Calculated properties

Calculations on the dissociation of adsorbed CH3OH into adsorbed CH3O and H on F-precovered Ir(211) (12.8 F atoms per nm²) (1.09 nm² surface supercell) with rev-vdW-DF2 (remark: this method missed its lab check on clean surfaces' barriers; the barrier may be far too high, as the path may not begin at the reactant's lowest pose) yield a forward activation barrier from the adsorbed reactant of 1.84 eV and a transition-state energy relative to that on the clean surface, both referenced to the gas phase of 0.55 eV.
Calculations on the surface reaction N2H4(ads) → 2 NH2(ads) on Mo(110) with CH2CHCHCH2 preadsorbed at a coverage of 1.8 nm⁻² (1.12 nm² surface supercell) with r2SCAN+rVV10//rev-vdW-DF2 (remark: the same calculation in rev-vdW-DF2 missed its lab check on clean surfaces' barriers; the layer has a lower arrangement that the search missed) yield a forward activation barrier from the adsorbed reactant of 0.35 eV, an E_a of the reverse step, with the products adsorbed apart as the reference of 3.65 eV and a transition-state energy relative to that on the clean surface, both referenced to the gas phase of 0.33 eV.
With optB88-vdW//rev-vdW-DF2, we obtain for the dissociation of adsorbed SiHCl2 into adsorbed SiCl2 and H on Rh(100) (remark: the same calculation in rev-vdW-DF2 missed its lab check; the saddle is mainly another motion than the bond's breaking) a forward activation barrier from the adsorbed reactant of 0.11 eV.